Computed values

## aqueous cleavage of the Si-H bond of Si(BH3⁻)(SiH3)(OH)-H (a cluster model of silicon with boron) by HF, with 3 extra explicit water molecules and 1 M etchant, via an associative route
LC-ωPBE-D3(BJ)/SMD//B3LYP-D4 results
remark: this method missed its lab check; the change with temperature is unreliable
log10 of the Eyring rate constant per bond (s⁻¹) at 80 °C and 1 M etchant: -5.0

## a-Ga2O3, O atom (neighbours Ga at 1.89 Å (which has 4 O), Ga at 2.05 Å (5 O); H at 1.005 Å; 1.01 Å from the defect) at interstitial H (charge 0; as a hydroxyl; nearest metals Ga at 2.1 Å, Ga at 2.4 Å, Ga at 2.6 Å, Ga at 2.9 Å and Ga at 3.4 Å)
HSE06 on r²SCAN geometries results
remark: not checked against measurements; a learned potential made the glass; this form is never the stable one in HSE06
¹⁷O Fermi contact term: -100 MHz
¹⁷O hyperfine coupling A_xx (smallest-magnitude principal value): -84.0 MHz
¹⁷O hyperfine principal value (intermediate in magnitude): -84.0 MHz
oxygen-17 principal hyperfine parameter A of largest magnitude: -131 MHz

## am-SiO2 with a surface F concentration of 4.1 at./nm², surface Si atom (bonded to 3 O, and to O of the adsorbate; 3.3 Å below the adsorbate-free surface's top heavy atom) beside reacted Hf(OMe)4 (split into C3H9HfO3 (on O) and CH3O (on Si)), θ = 0.69 nm⁻²
r²SCAN on r²SCAN+rVV10 geometries results
remark: one small patch, and a learned potential made the glass; the surface is metastable, as it has a lower form; other products may be lower
ground-state Bader charge of Si: 3.22 e
Bader charge on core-ionised Si, counting the hole's positive charge: 3.48 e

## the gas-phase oxidative addition Ir(acac)(CO)2 + HI → IrH(acac)I(CO)2, acac: acetylacetonate
ωB97M-V//ωB97X-D3(BJ) results
remark: this method missed its lab check on activation energies
enthalpy of the singlet transition state relative to the separated reactants at 298 K: 28.6 kJ mol⁻¹

## pristine Ru(0001), O atom (bonded to C, and to Ru of the surface; one of 2 alike) of intact adsorbed CoCp(CO)2, θ = 0.99 nm⁻²
PBEsol ΔSCF on r²SCAN+rVV10 geometries results
remark: its lab check passed, but had no case like this; at best metastable, as a reacted form is lower
BE(O 1s) relative to the Fermi edge with single-line experimental calibration: 530.89 eV

## bimolecular gas-phase exchange TaBr5 + AlI3 → TaBr4I + AlBrI2
CCSD(T)//ωB97X-D3(BJ) results
remark: not checked against measurements
enthalpy change of the reaction at 298 K: -1.0 kJ mol⁻¹

## single gas-phase pair of neutral Ru and W atoms, spin-polarized (unrestricted), lowest state found
scalar-relativistic r²SCAN results
remark: spin-contaminated, so the true ground state's may differ
net number of unpaired electrons at 0.4 Å: 0.00
net number of unpaired electrons at 0.8 Å: 2
net number of unpaired electrons at 0.9 Å: 2
net number of unpaired electrons at 1.1 Å: 2

## reaction Rh(acac)(cod)* → Rh(CH3C(O)CHC(CH2)O)(cod)* + H* on Rh(111), acac: acetylacetonate, cod: 1,5-cyclooctadiene
harmonic transition-state theory on optB88-vdW//rev-vdW-DF2 results
remark: the same calculation in rev-vdW-DF2 missed its lab check on barriers
log10(k_f/s⁻¹) at 200 °C: 8.4
log10(k_f/s⁻¹) at 300 °C: 9.2
log10(k_f/s⁻¹) at 400 °C: 9.8
log₁₀(k_−1/s⁻¹), reverse step, per site with θ = 1 for each reacting adsorbate, T = 300 °C: 6.5
log10 of the probability of reaction per surface impingement from the gas at 300 °C: 0.0

## pristine W(110), ordered monolayer of the thiol C11H22S (R-SH → RS* + ½ H2, R = undec-10-enyl), 2-molecule cell, 4.04 molecules/nm²
optB88-vdW on rev-vdW-DF2 geometries results
remark: not checked against measurements
reaction energy per molecule relative to the uncoated surface and gas-phase molecules (negative = favorable): -3.47 eV

## amorphous In-Zn-O with In:Zn = 2:1, O atom (bonded to 3 In; 2.59 Å from the defect) at an O vacancy (charge +2; the missing O was bonded to 3 In; nearest metals In at 2.1 Å, In at 2.6 Å, In at 3.4 Å, In at 3.5 Å and In at 3.5 Å)
r²SCAN results
remark: not checked against measurements; a learned potential made the glass; without the cell's charged background, about 0.2 eV higher per unit of positive charge; with the core hole its sign may differ
initial-state O 1s core-level binding energy shift relative to the O average in the defect-free film: -0.02 eV
initial-state O 1s core-level binding energy shift relative to the same atom in the defect-free structure: 0.19 eV

## the reaction PtCl2(CO)2(g) + 3 SiH2Cl2(g) → PtSi(s) + 2 SiCl4(g) + 2 CO(g) + 3 H2(g)
optB88-vdW//rev-vdW-DF2 results
remark: this method missed its lab check, putting depositions too far uphill
reaction energy without zero-point or thermal corrections: -1.77 eV
Gibbs free energy of reaction at 200 °C and 1 bar partial pressure of each gas: -3.38 eV
Gibbs free energy of reaction at 300 °C and 1 bar partial pressure of each gas: -3.67 eV
Gibbs free energy of reaction at 400 °C and 1 bar partial pressure of each gas: -3.96 eV

## NbCl5 adsorbed on the bare (111) facet of Cu, associative (non-dissociative) adsorption at 1.14 nm⁻²
rev-vdW-DF2 results
shortest bond length between an Nb atom of the adsorbate and an Cu atom of the surface: 2.60 angstrom

## an interstitial H2 molecule in amorphous In-Ga-Zn oxide (In:Ga:Zn = 3:1:1)
r²SCAN results
remark: a learned potential made the glass; not checked against measurements
site-to-site standard deviation of the lowest barrier for splitting H2 into one metal-bonded hydrogen and a hydroxyl group in a single hop (sites beside voids, charge 0): 0.18 eV
scatter (one standard deviation) among sites beside voids of the barrier for the easiest single jump of H2 to another position in charge state 0: 0.59 eV

## InGaZnO4 in a low-density amorphous state at 5.53 g/cm³, Ga atom (bonded to 4 O; 3.01 Å from the defect) at interstitial H (charge -1; as a hydroxyl; nearest metals Ga at 2.3 Å, Ga at 2.4 Å, Ga at 3.0 Å, Ga at 3.0 Å and Ga at 3.1 Å)
HSE06 on r²SCAN geometries results
remark: such values missed their lab check; a learned potential made the glass; metals trap two of the electrons, and in HSE06 such forms are almost never as stable as charge +1; includes a lasting rearrangement of the glass
⁷¹Ga QCC (C_Q): -14.6 MHz

## monoclinic ZrO2 (P21/c), S on O's site, on the O site with 3 Zr neighbours at a mean 2.09 Å, net spin 1 μB at charge +1 and 0 μB at charge 0
HSE results
remark: it has rearranged away from the named sites; one charge is never the lowest (negative U); such energies were too low in their lab check
vertical luminescence energy for conduction-band electron capture, initial defect charge +1: 2.24 eV
vertical absorption energy for exciting an electron from the defect at charge 0 to the conduction band: 4.72 eV

## bare Pt(111) surface, one impact of a neutral 6.8 eV Xe atom, θ_i = 45° from the normal, impact parameters b_1 = 0.97 Å and b_2 = 1.34 Å (both top-layer Pt), T_s = 0 K, depth = 0 at the topmost host atom, negative above
r²SCAN molecular dynamics results
remark: one trajectory, not a mean
depth of the incident particle at 1.3 fs: -4.27 angstrom
depth of the incident particle at 24 fs: -3.76 angstrom
depth of the incident particle at 44.4 fs: -3.30 angstrom
depth of the incident particle at 64.8 fs: -2.83 angstrom
depth of the incident particle at 85.7 fs: -2.38 angstrom
depth of the incident particle at 108.2 fs: -1.99 angstrom

## wurtzite aluminum nitride, nearest-neighbor B(Al)–V(Al) pair, charge -2, spin 1/2, about C1 symmetry, nucleus: B with 4 N at 1.59 to 1.68 Å, part of the defect, 1.59 Å from the atom with the most spin
PBEsol on HSE06 geometries results
¹¹B Fermi contact term A_iso: -16.4 MHz
axial part b of the boron-11 hyperfine tensor (where A∥ = a + 2b): 2.09 MHz
e²qQ/h for ¹¹B: 0.43 MHz
spin density integrated over the atom's Voronoi cell: -0.006 electrons

## amorphous In-Ga oxide (In:Ga = 2:1), O atom (bonded to 2 In and 1 Ga; 3.21 Å from the defect) at an O vacancy (charge 0; the missing O was bonded to 2 In and 1 Ga; nearest metals In at 1.5 Å, In at 1.8 Å, Ga at 1.9 Å, Ga at 3.5 Å and In at 3.6 Å)
r²SCAN results
remark: such values missed their lab check; a learned potential made the glass
oxygen-17 quadrupolar coupling C_Q: 5.00 MHz
quadrupole asymmetry parameter η: 0.41

## amorphous Ga-Zn-O with Ga:Zn = 1:5, Zn atom (bonded to 4 O at 1.94 to 2.00 Å), melt-quench model no. 1, without defects
r²SCAN results
remark: such values missed their lab check; a learned potential made the glass
⁶⁷Zn quadrupolar coupling constant C_Q: -10.4 MHz
quadrupole asymmetry parameter η: 0.68

## SiClCH3/Ti5Si3(0001) with mixed Si/Ti termination
r²SCAN+rVV10//rev-vdW-DF2 results
remark: the same calculation in rev-vdW-DF2 missed its lab check; run without spin, with rev-vdW-DF2's change with spin added; the program warned about an electronic state; some starts fell apart, so it may be short-lived
formation energy relative to CH4(g), SiH4(g), HCl(g) and H2(g): -2.38 eV

## Cd at the Σ7 (321)[-111] symmetric tilt grain boundary in fcc Al, substituting on the most open Al site, one solute atom per 1.19 nm²
r²SCAN results
remark: this method missed its lab check
solute segregation energy, referenced to a substitutional site in bulk Al (negative values favour segregation): -0.44 eV

## the gas-phase dissociative ionization e⁻ + Ta(NtBu)(NMe2) → Ta(NMe2) + NtBu⁺ (rearranged) + 2 e⁻
B2GP-PLYP-D3(BJ)//ωB97X-D3(BJ) results
remark: not checked against measurements; spin-contaminated
thermochemical threshold at 0 K: 12.29 eV

## acetone adsorbed on bare anatase TiO2(101), associative (non-dissociative) adsorption at 0.86 nm⁻²
HSE06-D3//r²SCAN+rVV10 results
adsorbate binding energy E_b (more negative = stronger binding): -1.15 eV

## lone Al adatom on TiN(111) with a complete NH adlayer where the next N atoms would sit
transition-state theory on rev-vdW-DF2 with r²SCAN+rVV10's prefactor results
remark: the same calculation in r2SCAN+rVV10 missed its lab check on barriers; an idealized termination
single-path hopping rate in the most favourable direction at 25 °C: 20 s⁻¹
single-path hopping rate in the most favourable direction at 100 °C: 4100 s⁻¹
single-path hopping rate in the most favourable direction at 250 °C: 1.8e+06 s⁻¹
single-path hopping rate in the most favourable direction at 400 °C: 5.3e+07 s⁻¹